Calculated properties

We ran LAK on r²SCAN geometries on a Zn atom (bonded to 4 O at 1.92 to 2.01 Å) in a-Ga-Zn-O (cation ratio Ga:Zn = 1:5) (defect-free, quenched sample 4) (remark: such values missed their lab check; a learned potential made the glass; the sign means little, as η is near 1) and found that its ⁶⁷Zn quadrupole coupling constant (C_Q) is -12.0 MHz. We ran LAK on r²SCAN geometries on a Zn atom (bonded to 4 O at 1.90 to 2.11 Å) in a-In-Zn-O (cation ratio In:Zn = 1:5) (defect-free, quenched sample 3) (remark: such values missed their lab check; a learned potential made the glass) and found that its ⁶⁷Zn quadrupole coupling constant (C_Q) is -26.0 MHz. We ran LAK on r²SCAN geometries on a Zn atom (bonded to 4 O; 2.52 Å from the defect) at an O vacancy holding two H (charge +2; as one H on metal and a hydroxyl; the missing O was bonded to 1 Ga and 3 Zn; nearest metals Ga at 1.7 Å, Zn at 2.1 Å, Zn at 2.3 Å, Zn at 2.9 Å and Ga at 3.4 Å) in a-Ga-Zn-O (cation ratio Ga:Zn = 1:2) (remark: such values missed their lab check; a learned potential made the glass) and found that its ⁶⁷Zn quadrupole coupling constant (C_Q) is 18.1 MHz. When a Zn atom (bonded to 4 O at 1.96 to 2.01 Å) in a-Ga-Zn-O (cation ratio Ga:Zn = 1:1) (defect-free, quenched sample 7) is calculated with r²SCAN with semicore states (remark: such values missed their lab check; a learned potential made the glass), the ⁶⁷Zn quadrupole coupling constant (C_Q) is -8.0 MHz. When a Zn atom (bonded to 5 O; 3.27 Å from the defect) at an O vacancy holding one H (charge -1; as H on metal; the missing O was bonded to 2 In and 1 Ga; nearest metals Ga at 2.0 Å, In at 2.4 Å, In at 2.4 Å, Zn at 3.1 Å and Ga at 3.1 Å) in amorphous In-Ga-Zn-O (In:Ga:Zn = 2:1:3) is calculated with HSE06 on r²SCAN geometries (remark: such values missed their lab check; a learned potential made the glass; it may ionize in a larger cell; metals trap two of the electrons, and in HSE06 such forms are almost never as stable as charge +1; includes a lasting rearrangement of the glass), the ⁶⁷Zn quadrupole coupling constant (C_Q) is 19.7 MHz.